Calculated properties

wurtzite AlN [P63mc], Zn on Al's site next to Zn on Al's site, charge -1, spin 1/2, about Cs symmetry, nucleus: Al with 4 N at 1.87 to 1.91 Å, 4.36 Å from the atom with the most spin, mean of 2 alike by HSE06 hybrid DFT (remark: the isotropic part lacks core polarization) -> isotropic ²⁷Al hyperfine coupling a -4.20 MHz, axial ²⁷Al hyperfine coupling b (A∥ = a + 2b) 0.58 MHz
alpha-Al2O3 [R-3c], Mo on Al's site, charge 0, spin 3/2, about C3 symmetry, nucleus: Al with 6 O at 1.84 to 1.98 Å, 3.53 Å from the atom with the most spin, mean of 3 alike by PBEsol on HSE06 geometries (remark: the isotropic part lacks core polarization) -> isotropic ²⁷Al hyperfine coupling a 5.69 MHz, axial ²⁷Al hyperfine coupling b (A∥ = a + 2b) 0.63 MHz